Within r2SCAN+rVV10, B2S4W (R-3m, No. 166) is found to have an enthalpy of formation of -0.66 eV/atom.
Within r2SCAN+rVV10, VS3 (P21/m) is found to have an enthalpy of formation of -0.79 eV/atom.
Within r2SCAN, Ti2MoB (Cmcm) is found to have an enthalpy of formation of -0.43 eV/atom.
Within r2SCAN, As2BeGe (I-42d, No. 122) is found to have an enthalpy of formation of -0.24 eV/atom.
Within r2SCAN, TaNb3N4 (P-6m2) is found to have an enthalpy of formation of -1.34 eV/atom.
Ge2V (P6222, No. 180) was studied in r2SCAN, where its enthalpy of formation equals -0.13 eV/atom.
Within HSE06, LiTaOsSi (F-43m) is found to have an enthalpy of formation of -0.59 eV/atom.
Within r2SCAN, MgN3Nb2 (P63/mmc, No. 194) is found to have an enthalpy of formation of -1.29 eV/atom.
Within r2SCAN+rVV10, Cs2P7Tl (Cc, No. 9) is found to have an enthalpy of formation of -0.37 eV/atom.
CuGe2P3 (Imm2) was studied in r2SCAN+rVV10, where its enthalpy of formation equals -0.13 eV/atom.
Within r2SCAN+rVV10, Hf3NdS6 (Cmcm, No. 63) is found to have an enthalpy of formation of -1.91 eV/atom.
RhPS (P1) was studied in r2SCAN+rVV10, where its enthalpy of formation equals -0.87 eV/atom.
Au3GdO6 (R-3, No. 148) was studied in r2SCAN, where its enthalpy of formation equals -0.97 eV/atom.
Within r2SCAN+D4, delafossite CuGaO2 (R-3m, No. 166) is found to have an enthalpy of formation of -1.54 eV/atom.
AlO4Ta (Cmmm, No. 65) was studied in r2SCAN, where its enthalpy of formation equals -3.15 eV/atom.
Within r2SCAN+rVV10, Bi5Li3NiSr (C2/m, No. 12) is found to have an enthalpy of formation of -0.43 eV/atom.
Within r2SCAN, Co3Fe (P4/mmm, No. 123) is found to have an enthalpy of formation of -0.10 eV/atom.
Hf2TaC2P (P63mc) was studied in r2SCAN, where its enthalpy of formation equals -1.08 eV/atom.
Within r2SCAN+rVV10, AsRhSe (Pmn21, No. 31) is found to have an enthalpy of formation of -0.65 eV/atom.
Within r2SCAN, Sc3O4 (Cmmm) is found to have an enthalpy of formation of -3.53 eV/atom.
Within r2SCAN, C8Na5S2 (Imm2, No. 44) is found to have an enthalpy of formation of -0.46 eV/atom.
Ba2O (P4/nmm, No. 129) was studied in rev-vdW-DF2, where its enthalpy of formation equals -1.75 eV/atom.
N6NbZr5 (P-3m1, No. 164) (non-spin-polarized) was studied in r2SCAN, where its enthalpy of formation equals -1.80 eV/atom.
Experiment gives Bi2SeTe2 (R-3m) a formation enthalpy of -112 kJ/mol. Within rev-vdW-DF2, tetradymite-type Bi2SeTe2 is found to have an enthalpy of formation of -0.29 eV/atom.
Sc18O4N13H (P4/mmm) was studied in r2SCAN, where its enthalpy of formation equals -2.36 eV/atom.
Within r2SCAN+rVV10, CdHg2MgTe4 (I-42m, No. 121) is found to have an enthalpy of formation of -0.46 eV/atom.
Within r2SCAN, BeI12Tb6 (R-3, No. 148) is found to have an enthalpy of formation of -1.40 eV/atom.
Within r2SCAN, CoCu2Pd (P-6m2, No. 187) is found to have an enthalpy of formation of 0.07 eV/atom.
InSbTe3 (Pnma, No. 62) was studied in HSE06+D3, where its enthalpy of formation equals -0.21 eV/atom.
Within r2SCAN, F6SnTi (R-3, No. 148) is found to have an enthalpy of formation of -3.17 eV/atom.
chalcopyrite MgSiN2 (I-42d) was studied in r2SCAN+rVV10, where its enthalpy of formation equals -1.39 eV/atom.
Within r2SCAN, Be2K2O9Si3 (P21/c, No. 14) is found to have an enthalpy of formation of -2.90 eV/atom.